1. amorphous InGaZnO4 of low density (4.75 g/cm³), In atom (neighbours O at 1.99, 2.06, 2.14, 2.14 and 2.51 Å; nearest metal In at 3.13 Å; 2.62 Å from the defect) at interstitial H (charge 0; as H on metal; nearest metals Zn at 1.7 Å, In at 2.6 Å, In at 2.8 Å, In at 3.0 Å and Ga at 3.2 Å): r2SCAN meta-GGA (remark: a learned potential made the glass; the structure isn't a minimum in HSE06; this method's Ga and In couplings were 30 to 70% too small in two measured radicals; the isotropic part lacks core polarization; this form is never the stable one in HSE06) isotropic part of the ¹¹⁵In hyperfine tensor -99.0 MHz, smallest-magnitude principal value of the ¹¹⁵In hyperfine tensor -97.0 MHz, A_mid(¹¹⁵In) (hyperfine principal value of intermediate magnitude) -99.0 MHz, largest-magnitude principal value of the ¹¹⁵In hyperfine tensor -102 MHz